bare ruthenium(0001), reaction Hf(NEtMe)4 → Hf(NEtMe)3* + NEtMe* (Hf(NEtMe)4 = tetrakis(ethylmethylamido)hafnium), surface cell area 1.01 nm² by r2SCAN+rVV10 (remark: crowded by its periodic images) => Hf-N distance at the transition state (a bond that the reaction breaks) 2.54 Å, lower bound on the transition state's imaginary frequency 133 cm-1
α-cristobalite SiO2(101) with 4.9 NH2/nm², reaction N-H* + HfCl4 → N-HfCl3* + HCl (first ligand exchange), 1.63 nm² supercell by r2SCAN+rVV10 (remark: the surface is metastable, as it has a lower form) => Hf-N distance at the transition state (a bond that the reaction forms) 2.20 Å, N-H distance at the transition state (a bond that the reaction breaks) 1.41 Å, Hf-Cl distance at the transition state (a bond that the reaction breaks) 3.99 Å, lower bound on the transition state's imaginary frequency 409 cm-1
clean TiN(100), reaction Hf(NEtMe)4 → Hf(NEtMe)3* + NEtMe* (Hf(NEtMe)4 = tetrakis(ethylmethylamido)hafnium), surface cell area 1.16 nm² by r2SCAN+rVV10 (remark: crowded by its periodic images) => Hf-N distance at the transition state (a bond that the reaction breaks) 3.57 Å, lower bound on the transition state's imaginary frequency 164 cm-1
clean (111) surface of Rh, reaction Hf(NMe2)4 → Hf(NMe2)3* + NMe2* (dissociative adsorption), 0.99 nm² supercell by r2SCAN+rVV10 (remark: crowded by its periodic images; r2SCAN+rVV10's magnetism here may be an artefact) => Hf-N distance at the transition state (a bond that the reaction breaks) 2.71 Å, lower bound on the transition state's imaginary frequency 60 cm-1